Calculated properties

Compound	Symmetry	Method	Calculated band gap [eV]
InCoCa	Pnma	HSE	0.0
Bi₄Mg₄CaBa	Cmme	GGA-PBEsol	0.0